Computed values

Calculations on the (110) face of tetragonal MnNiAl2 intermetallic [P4/mmm] (9.9 Å film) with SevenNet-l3i5 (machine-learned potential) yield a surface energy of 1.65 J/m2.
With LDA (VWN), we obtain for the (001) face of rock-salt YBi (19.0 Å film) (remark: doubtful: it includes the strain energy of another functional's geometry) a surface energy of 0.66 J/m2.
Calculations on the (110) face of cubic CsRb3 intermetallic [Fm-3m] (8.0 Å film) with revPBE (remark: doubtful: it includes the strain energy of another functional's geometry) yield a surface energy of 0.06 J/m2.
With DFT-PBE, we obtain for the (11-20) surface of IrCo [R-3m] (5.2 Å film) (remark: doubtful: it includes the strain energy of another functional's geometry) a surface energy of 3.00 J/m2.
Calculations on the (001) face of orthorhombic niobium iridium silicide (NbIrSi) [Pnma] (10.9 Å film) with DFT-PBEsol yield a surface energy of 3.13 J/m2.
Calculations on the (11-20) face of hexagonal AgIn intermetallic [P-6m2] (8.1 Å film) with PET-OMat-S (machine-learned potential) yield a surface energy of 0.41 J/m2.
Calculations on the (100) surface of Ga3PAs2 [I-4m2] (7.9 Å film) with MACE-MPA-0 (machine-learned potential) yield a surface energy of 0.59 J/m2.
With DFT (LDA), we obtain for the (001) face of orthorhombic CoFe intermetallic [Imma] (4.0 Å film) (remark: doubtful: it includes the strain energy of another functional's geometry) a surface energy of 3.02 J/m2.
With DFT-PBEsol, we obtain for the (100) face of monoclinic MgGeO3 [C2/m] (5.3 Å film) a surface energy of 0.87 J/m2.
With SevenNet-l3i5 (machine-learned potential), we obtain for the (11-20) face of rhombohedral CoAg intermetallic [R-3m] (8.0 Å film) a surface energy of 1.20 J/m2.
Calculations on the (10-10) surface of CaMgS2 [R-3m] (4.5 Å film) with DFT-PBE yield a surface energy of 0.72 J/m2.
With PET-OMAD-S (machine-learned potential), we obtain for the (11-20) face of trigonal Ga2PAs [P3m1] (4.0 Å film) a surface energy of 0.60 J/m2.
With WC, we obtain for the (010) face of orthorhombic iron nickel boride (FeNiB2) [Amm2] (8.7 Å film) (remark: doubtful: it includes the strain energy of another functional's geometry) a surface energy of 3.39 J/m2.
Calculations on the (010) surface of Ga3AlN4 [Cm] (4.7 Å film) with DFT (r2SCAN) (remark: doubtful: it includes the strain energy of another functional's geometry) yield a surface energy of 2.18 J/m2.
With DFT-PBEsol, we obtain for the (010) face of orthorhombic zirconium cobalt hydride (ZrCoH3) [Cmcm] (20.6 Å film) a surface energy of 2.53 J/m2.
With SevenNet-l3i5 (machine-learned potential), we obtain for the (100) surface of tetragonal SrTiO3 [I4/mcm] (5.4 Å film) a surface energy of 0.77 J/m2.